DFT results

According to r2SCANh, triclinic Al2 As1 In2 N2 P1 (space group P1, No. 1) has an enthalpy of mixing ΔH_mix from the I4̄ end members In₄N₂PAs and Al₄N₂PAs of -14.87 meV per atom.